Simulation summary

[r2SCAN meta-GGA] AlRuTm₂ (space group P4/mmm), (102) surface plane: surface formation energy = 1.47 J m⁻²